Calculated properties

Mg4PdAu3 (space group R-3m) was studied in r²SCAN, where its resistivity times mean free path along worst axis equals 14.8 ×10⁻¹⁶ Ω m².
Ti6ZnSn (space group Pm-3) was studied in r²SCAN, where its energy of formation equals -0.20 eV/atom.
Within r²SCAN, Y2Pd4Pt2B (space group I4/mmm) is found to have an interband ε2 (3 eV) of 15 and an interband ε2 (5 eV) of 9.2.
Within r²SCAN+rVV10, (H3O)Na3(UO2)2(SeO3)4·H2O (space group P-1) is found to have an elastic constant (C11) of 80.6 GPa, an elastic constant (C12) of 19.1 GPa, an elastic constant (C13) of 13.4 GPa, an elastic constant (C22) of 50.2 GPa, an elastic constant (C23) of 22.2 GPa and an elastic constant (C33) of 52.4 GPa.
Within r²SCAN+rVV10, C15H13N3O3 (space group P-1) is found to have a calculated least direct gap of 1.71 eV.
CsPaUO6 (space group Imma) was studied in HSE, where its calculated band gap equals 3.86 eV.
Within HSE, YbFe(OH)2Cl2 (space group Cm) is found to have a calculated least direct gap of 1.24 eV.
γ-BaAlF5 (space group P21) was studied in r²SCAN shifted to the HSE06 gap, where its onset of direct absorption at 1 per μm equals 9.97 eV, its calculated onset above band gap equals 0.17 eV, its onset of direct absorption at 10 per μm equals 10.67 eV, its direct absorption at 589 nm equals 0.00 per μm and its efficiency of an ideal solar cell 0.5 μm thick by direct absorption equals 0.0 %.
Within r²SCAN, Y2FeCoGe2C (space group Cm) is found to have a nearest neighbours (Fe–C) of 1.77 Å, a nearest neighbours (Co–C) of 1.78 Å, a nearest neighbours (Co–Ge) of 2.36 Å, a nearest neighbours (Fe–Ge) of 2.36 Å and a nearest neighbours (Y–C) of 2.59 Å.
LiSr3BiO6 (space group C2/c) was studied in r²SCAN, where its mean Bader basin volume (Li) equals 3.7 Å³, its mean Bader basin volume (Sr) equals 16.9 Å³, its mean Bader basin volume (Bi) equals 11.9 Å³ and its mean Bader basin volume (O) equals 16.2 Å³.
Within r²SCAN, CaCr2S4 (space group Imma) is found to have an elastic constant (C44) of 36.6 GPa, an elastic constant (C55) of 37.8 GPa and an elastic constant (C66) of 62.0 GPa.
Within r²SCAN, Ta3Nb4Mn (space group P4/mmm) is found to have a calculated band gap with spin-orbit coupling of 0.00 eV.
Within r²SCAN, Hf3Cu6Ga5 (space group Immm) is found to have a states at the Fermi level per eV per atom of its element (Hf 5d) of 0.75, a states at the Fermi level per eV per atom of its element (Cu 3d) of 0.12, a states at the Fermi level per eV per atom of its element (Ga 4s) of 0.026 and a states at the Fermi level per eV per atom of its element (Ga 4p) of 0.29.
Sr8As5Cl (space group I-4) was studied in r²SCAN+rVV10, where its volume equals 29.8 Å³/atom.
Within r²SCAN, 6H-perovskite Ba3BiRu2O9 is found to have a Curie Weiss temperature of 441 K.
CdIn4As4S (space group R3m) was studied in GW (G0W0 from HSE06), where its calculated least direct gap equals 0.59 eV, its quasiparticle weight at valence top equals 0.74, its quasiparticle weight at conduction bottom equals 0.76, its calculated band gap with spin-orbit coupling equals 0.48 eV and its calculated least direct gap with spin-orbit coupling equals 0.48 eV.
Within r²SCAN, Mg5In6 (space group P-1) is found to have an electrons per atom (filled shells, In 5s) of 1.4, a band centre from the Fermi level (filled shells, In 5s) of -5.38 eV, an electrons per atom (filled shells, In 5p) of 2.6 and a band centre from the Fermi level (filled shells, In 5p) of -2.90 eV.
Within r²SCAN+U, KPuBr5 (space group C2/c) is found to have an electrons per atom (filled shells, K 3p) of 6.0, a band centre from the valence band top (filled shells, K 3p) of -12.21 eV, an electrons per atom (filled shells, Pu 6d) of 2.3, an electrons per atom (filled shells, Pu 5f) of 4.9, a band centre from the valence band top (filled shells, Pu 5f) of -1.87 eV and an electrons per atom (filled shells, Br 4p) of 5.3.
sodium hexafluorogallate (space group R-3) was studied in r²SCAN, where its nearest neighbours (Ga–F) equals 1.89 Å and its nearest neighbours (Na–F) equals 2.25 Å.
Within r²SCAN, BaPt2Sb2 (space group P21/m) is found to have an interband ε2 (3 eV) of 9.1 and an interband ε2 (5 eV) of 8.2.
Ni17O4(AsO6)2(AsO4)4 (space group P2/m) was studied in r²SCAN+U, where its electron density of states mass equals 0.41 m_e, its effective density of conduction states at 300 K equals 6.5e+18 per cm³, its distance to the next conduction band of its spin equals 0.16 eV, its hole mass equals 11 m_e, its hole density of states mass equals 6.1 m_e and its effective density of valence states at 300 K equals 3.7e+20 per cm³.
Y2TeO6 (space group P212121) was studied in HSE, where its calculated band gap equals 5.26 eV.
LiNbO2F2 (space group P21/c) was studied in r²SCAN, where its distance to the next valence band equals 0.00 eV.
Within r²SCAN, BaRhIrCu (space group R3m) is found to have a wavelength (dip in reflectance) of 660 nm and a reflectance (dip in reflectance) of 46 %.